RhIr2Ta3Zr6 [Cmmm] by DFT-LDA (remark: doubtful: it includes the strain energy of another functional's geometry) -> alloy formation enthalpy from the P4/mmm parent compounds Zr2TaRh and Zr2TaIr -4.272 meV per atom